Computed values

crystal  symmetry  case  theory  result
MoIrCu4  F-43m  -  DFT (r2SCAN)  density 12.20 g/cm³; mean distance to the nearest neighbour 2.488 Å; lattice constant a 6.660 Å; mean distance from the Mo site to its 16 nearest neighbours 2.792 Å
TaMo3Ir2Co2  Fmm2, No. 42  -  DFT (r2SCAN)  density 14.32 g/cm³; mean distance to the nearest neighbour 2.640 Å; lattice constant a 5.460 Å; lattice constant b 7.614 Å; lattice constant c 10.84 Å; mean distance from the Ir site to its 12 nearest neighbours 2.726 Å
Mg6GeO8  Fm-3m, No. 225  biaxially strained by +1.6% in the (001) plane  hybrid DFT (HSE06)  density 3.830 g/cm³; mean distance to the nearest neighbour 1.998 Å; shortest distance from Mg to its first shell of neighbours 2.073 Å; longest distance from Mg to its first shell of neighbours 2.139 Å; strain normal to the (001) plane -1.051 %
SnSeTe  P1, No. 1  -  rev-vdW-DF2  density 6.386 g/cm³; mean distance to the nearest neighbour 2.868 Å; lattice constant a 6.998 Å; lattice constant b 7.207 Å; lattice constant c 8.192 Å; mean distance from the Sn site to its 8 nearest neighbours 3.208 Å